Computed values

Task: estimate the r²SCAN result for Li4Sn (R-3m).
Answer: resistivity at 300 K 39.7 μΩ cm